- Sr-doped t-Hf0.5Zr0.5O2 (P42/nmc) with 3.12% cation substitution, 1.56% charge-compensating and 1.56% uncompensated O vacancies per O site, fully relaxed, single Zr16Hf15SrO62 SQS: r2SCAN+rVV10 (remark: the tetragonal cell is distorted, and is tetragonal only on average) mass density 8.083 g/cc, ω_eff of the polar phonons 251 cm-1
- NiSi in Pnma, randomly placed V atoms on Ni sites, 3.1 per 100 lattice sites, or 6% of the Ni sites, begun with parallel moments: PBEsol ρ 5.99 g/cc, volumetric strain with respect to the ideal crystal with an equal number of sites (error bar of at least 0.5 percentage points) 1.1 %
- solid W(C10H18F4P2)(CO)5 (C10H18F4P2 has SMILES CC(C)(C)P1C(F)(F)P(C(C)(C)C)C1(F)F), 8 formula units per primitive cell of the P21/c molecular crystal: rev-vdW-DF2 ρ 1.953 g/cc, lattice parameter along the unique axis 11.563 angstrom